First-principles data

We ran AM05 on Li2TaNbO6 [R3] (2 + 2 superlattice) and found that its volume is 10.7 Å³ per atom.
When a 2D form of Sb2SeTe2 (two layers, turned 180°, Se over Te) is calculated with r2SCAN+D3(BJ), the calculated smallest direct gap is 0.483 eV.
When TaAsP [Pmmn, orthorhombic] (2 + 2 superlattice) is calculated with PET-OMAD-S (machine-learned potential), the formation energy is -0.46 eV per atom.
We ran LDA on AuBiNCl [R3m, rhombohedral] (remark: doubtful: it includes the strain energy of another functional's geometry) and found that its formation energy is 0.41 eV per atom.
When a sheet of VTe2 (two layers, parallel, Te over Te) is calculated with LDA, the largest spin moment on one atom is 0.629 μB and the binding energy of the two layers is 0.107 J/m².
We ran SevenNet-l3i5 (machine-learned potential) on MoWAl2N4 [P3m1, trigonal] (2 + 2 superlattice) and found that its formation energy is -0.61 eV per atom.
When HgPbMg2Se4 [P3m1, trigonal] (1 + 1 superlattice) is calculated with PBE (remark: doubtful: it includes the strain energy of another functional's geometry), the formation energy is -0.75 eV per atom.
When ordered Sr0.5Ca0.5H2 [P4/nmm, tetragonal] (2 + 2 superlattice) is calculated with PBE+D3(BJ) (remark: doubtful), the electron effective mass is 0.52 electron masses.
When a 2D form of Cr2S2Se is calculated with PBE+D3(BJ), the formation energy is -0.29 eV per atom.
When a 2D form of ordered In0.5Ga0.5Te is calculated with PBE+D3 (remark: doubtful), the electron affinity is 4.00 eV.
We ran RPBE+D3(BJ) on a sheet of InTe (two layers, turned 180°, Te over In) and found that its ionization energy is 5.01 eV.
We ran GW (G0W0 from PBEsol) on cristobalite-type boron phosphate and found that its calculated band gap is 10.45 eV.